Simulation summary

When Cs$_2$NiO$_3$ in Cmcm (spin-paired calculation) is calculated with r2SCAN, the ΔE$_f$ is -1.28 eV atom⁻¹.
When LiLu5Ti2O12 in P21/c is calculated with r2SCANh, the theoretical density is 8.51 g/cm3.